DFT results

Formula	Symmetry	Case	Method	Remark	Result
hexagonal AlBeLa3S7	P63, no. 173	Ni_Al	r2SCAN with HSE06 band edges	-	unpaired electrons (charge +1) 0.00; unpaired electrons (charge 0) 1; unpaired electrons (charge -1) 2; unpaired electrons (charge -3) 0.00
ceria (CeO2)	Fm-3m, no. 225	Zn_i	HSE06	further charges may be stable	transition level above valence band (+2/+1) 3.00 eV; transition level below conduction band (+2/+1) 0.52 eV
2H-InAgO2	P63/mmc, no. 194	(10-10) facet, top layer AgO2, then 2 In, from the bulk band edges	r2SCAN	-	ionization potential 5.88 eV
rhombohedral Bi3As	R3m, no. 160	-	r2SCAN+rVV10	-	layer thickness between outermost nuclei 5.51 Å; layer strain when freed -3.0 %; layer spacing in the crystal 7.75 Å; shortest contact between layers 3.55 Å